First-principles data

Within r2SCAN+rVV10, Ca2NI in P63/mmc is found to have a density of 4.09 g/cm^3, an energy relative to competing phases of -89 meV per atom and an E_coh of 4.10 eV atom⁻¹.
Zn2MgS3 in Cmc21 was studied in r2SCAN+rVV10, where its density equals 3.41 g/cm^3, its energy relative to competing phases equals 28 meV per atom and its E_coh equals 3.59 eV atom⁻¹.
Within r2SCAN, calcite-type AlBO3 in R-3c is found to have a density of 3.60 g/cm^3, an energy relative to competing phases of 2 meV per atom and an E_coh of 6.62 eV atom⁻¹.
AlAgTe2 in I-42d was studied in r2SCAN, where its density equals 5.27 g/cm^3, its energy relative to competing phases equals -46 meV per atom and its E_coh equals 3.19 eV atom⁻¹.
B2 TiCo in Pm-3m (no spin) was studied in r2SCAN, where its density equals 6.90 g/cm^3, its E_coh equals 4.95 eV atom⁻¹ and its density of states at the Fermi level equals 1.413 per eV per atom.
BeCu2GeSe4 in I-42m was studied in r2SCAN+rVV10, where its density equals 5.43 g/cm^3, its energy relative to competing phases equals 35 meV per atom, its E_coh equals 3.79 eV atom⁻¹ and its density of states at the Fermi level equals 0.02 per eV per atom.
Hf2GaC in P63/mmc was studied in r2SCAN, where its density equals 11.24 g/cm^3, its energy relative to competing phases equals 20 meV per atom, its E_coh equals 6.64 eV atom⁻¹ and its density of states at the Fermi level equals 0.25 per eV per atom.
Hf3Sc2N4 in P-3m1 was studied in r2SCAN, where its density equals 9.85 g/cm^3, its energy relative to competing phases equals 11 meV per atom, its E_coh equals 7.06 eV atom⁻¹ and its density of states at the Fermi level equals 0.34 per eV per atom.
Within r2SCAN, chalcopyrite InCuTe2 is found to have a density of 5.94 g/cm^3, an energy relative to competing phases of -31 meV per atom and an E_coh of 3.07 eV atom⁻¹. When it is measured, the density is 6.1 g/cm³ (chalcopyrite) and the cohesive energy is 2.78 eV per atom (heat of atomization).
ReSc3O in C2/m was studied in r2SCAN, where its density equals 6.91 g/cm^3, its energy relative to competing phases equals 21 meV per atom, its E_coh equals 5.87 eV atom⁻¹ and its density of states at the Fermi level equals 0.54 per eV per atom.
Within r2SCAN, Ti9ScN9 in P-1 is found to have a density of 5.19 g/cm^3, an energy relative to competing phases of 18 meV per atom, an E_coh of 6.60 eV atom⁻¹ and a density of states at the Fermi level of 0.40 per eV per atom.
Within r2SCAN, Y3SbO7 in Cmcm is found to have a density of 5.72 g/cm^3, an energy relative to competing phases of -53 meV per atom and an E_coh of 6.41 eV atom⁻¹.